- ordered CaSe₀.₂₅Te₀.₇₅ (Cmmm, no. 65), +3% [010] uniaxial strain, lateral dimensions fixed: r²SCAN softest optical mode frequency at q = 0 (negative if unstable) 63.24 cm^-1, mean high-frequency relative permittivity 5.645, long-wavelength refractive index n∞ averaged over polarisation directions 2.376
- ZrCu2Ni2Ga (Imm2), -0.5% biaxial strain in the (001) plane: r²SCAN calculated band gap Eg 0.00 eV
- AuAgY₂Te (P6̄m2, no. 187), at 1.5 GPa: GGA-PBEsol volume per atom 25.1 Å³/atom
- Ga₂AgGe (P4/mmm, no. 123), cell parameters taken from MgGa₂Ge: rVV10 calculated band gap Eg 0.00 eV
- LiS₈ (C2/m, no. 12): HSE06+D3(BJ) average DOS within approximately ±0.4 eV of the Fermi level 0.200 states/eV per atom
- ordered NiGa₀.₅Al₀.₅ (P4/mmm, no. 123): r²SCAN Debye temperature (elastic) 437.4 K
- Ga₂BSb₃ (P3m1, no. 156): PET-OMAD-S (machine-learned potential) elastic stiffness c44 27.34 GPa, VRH Poisson's ratio 0.278, empirical Vickers hardness estimate 4.733 GPa, isotropic aggregate VP 4.197 km/s, S-wave velocity of the polycrystalline material 2.329 km/s, Debye temperature (elastic) 265.2 K
- AlNiTa₄ (I422, no. 97): r2SCAN+rVV10 average DOS within approximately ±0.2 eV of the Fermi level 0.896 states/eV per atom
- Pd₅Mn (Cmmm, no. 65): PBEsol+DMFT calculated band gap Eg 0.00 eV
- InCuBr₄ (I4̄, no. 82): GGA-PBEsol (remark: doubtful) mean high-frequency relative permittivity 4.434, long-wavelength refractive index n∞ averaged over polarisation directions 2.106
- NbTa3 (Immm), at 8 GPa: GGA-PBEsol volume per atom 17.0 Å³/atom
- TiTaGaAl (Pmmm): vdW-DF-cx softest optical mode frequency at q = 0 (negative if unstable) 149.9 cm^-1